wurtzite AlN, N-site S complexed with Al-site Ga (S_{N}–Ga_{Al}), charge 0, spin 1/2, about Cs symmetry, nucleus: Al with 4 N at 1.86 to 1.91 Å, 3.31 Å from the atom with the most spin / DD-PBE0 on HSE06 geometries / quadrupole coupling eQVzz/h of ²⁷Al -3.09 MHz / net spin on the atom (in its Voronoi cell) 0.012 electrons